First-principles data

pre-abstraction complex for SnCl4 + SiH3 → SnCl3 + SiH3Cl (gas phase), doublet
functional: ωB97X-D3(BJ)
tin–chlorine distance for the bond that the reaction cleaves: 2.32 angstrom
Mayer bond order of the reaction's scissile Sn–Cl bond: 0.95
r(Si–Cl) for the bond made in the reaction: 3.30 angstrom
bond order (Mayer) of the Si–Cl bond formed on going from reactants to products: 0.07

gaseous SnCl2Br2⁻, doublet, anion of: dibromodichlorotin
functional: ωB97X-D3(BJ)
Sn(center)–Cl(ligand) distance: 2.386 angstrom
Sn(center)–Br(ligand) distance: 2.647 angstrom
Br–Sn–Br interatomic angle: 146 °
Br-Sn-Cl bond angle: 101 °
Cl–Sn–Cl interatomic angle: 100 °